DFT results

According to rev-vdW-DF2//r²SCAN+rVV10, the etch step *MoF + *F → MoF2(g) (the Mo is an adatom, and takes F from the terrace) on Mo(110) whose terrace holds 3.6 F atoms per nm² (1.12 nm^2 surface supercell) (remark: not checked against measurements; the open-shell product is less sure) has an E_rxn to the isolated products of 5.30 eV, a desorption energy of the product molecule of 5.11 eV and a product desorption energy from the most stable adsorption geometry found of 5.56 eV.